## gaseous MoCl2(CO)3, name: tricarbonyldichloromolybdenum
ωB97X-D3(BJ) results
remark: a ground state's spin is unsure
smallest C-Mo-Cl angle: 84 degrees
largest C-Mo-Cl angle: 155 degrees
Cl-Mo-Cl angle: 121 degrees